First-principles data

HSE run on tetragonal Hg2S3Sn2Te in #99 finished: DOS within ~0.2 eV of E_F = 0.230 states/eV per atom
GGA-PBEsol run on rhombohedral GaSe2V in #166 finished: DOS within ~0.2 eV of E_F = 0.543 states/eV per atom, average Fermi velocity = 4.408 10⁵ m/s
GGA-PBEsol run on trigonal CO2V6 in #162 finished: DOS within ~0.2 eV of E_F = 0.787 states/eV per atom, VRH shear modulus G = 104.6 GPa, Hill-averaged Young's modulus = 276.4 GPa, single-crystal elastic constant C11 = 377.3 GPa, single-crystal elastic constant C12 = 183.1 GPa, single-crystal elastic constant C13 = 204.7 GPa
DFT-LDA run on orthorhombic CuNi2Sn in #59 finished: DOS within ~0.2 eV of E_F = 0.491 states/eV per atom, ΔE relative to Fm-3m = -11.16 meV per atom
DFT-LDA run on tetragonal Al2MoRh3 in #123, +1.5% uniaxial strain along [001] (remark: doubtful: the average over energy may be far from the value at the Fermi level itself, and can even change the other way) finished: DOS within ~0.2 eV of E_F = 0.418 states/eV per atom
DFT-LDA run on tetragonal O4TaTi in #119 finished: DOS within ~0.2 eV of E_F = 0.752 states/eV per atom, spin polarisation in the vicinity of the Fermi level = 81.36 %, largest atomic spin magnetic moment = 0.475 Bohr magnetons
r²SCAN+SOC run on hexagonal PdSbSr in #194 finished: DOS within ~0.2 eV of E_F = 0.830 states/eV per atom
PBEsol+SOC run on Zr5Au3 in P4/mmm finished: DOS within ~0.2 eV of E_F = 0.763 states/eV per atom
OFR2 run on delafossite PdCoO2 in R-3m, -1% uniaxial strain along [0001] finished: DOS within ~0.2 eV of E_F = 0.139 states/eV per atom
BLYP run on hexagonal BiPd2Te in #187 finished: DOS within ~0.2 eV of E_F = 0.564 states/eV per atom, average Fermi velocity = 5.341 10⁵ m/s
LDA (VWN) run on tetragonal Al4Pd5Y in #123, on the lattice of ScPd5Al4 (remark: doubtful) finished: DOS within ~0.2 eV of E_F = 0.380 states/eV per atom
HLE17 run on orthorhombic Au2GeTe3 in #44 finished: DOS within ~0.2 eV of E_F = 0.237 states/eV per atom
HSE run on Ir3Co4 in R3m, -2% uniaxial strain along [1-100] finished: DOS within ~0.2 eV of E_F = 0.420 states/eV per atom, spin polarisation in the vicinity of the Fermi level = -1.43 %, largest atomic spin magnetic moment = 2.236 Bohr magnetons
DFT-LDA run on tetragonal AuPd5Sb in #123 finished: DOS within ~0.2 eV of E_F = 0.522 states/eV per atom
optPBE-vdW run on rhombohedral BiInS2 in #166, +2.4% biaxial strain in the (0001) plane, other dimensions held finished: DOS within ~0.2 eV of E_F = 0.165 states/eV per atom, average Fermi velocity = 9.897 10⁵ m/s, E_strain = 9.828 meV per atom, mean in-plane stress σ_∥ (positive = tensile) = 2.422 GPa
r²SCAN run on orthorhombic Ag2CuLi3 in #38, -3% biaxial strain in the (001) plane, other dimensions held finished: DOS within ~0.2 eV of E_F = 0.296 states/eV per atom, E_strain = 10.44 meV per atom, mean in-plane stress σ_∥ (positive = tensile) = -3.954 GPa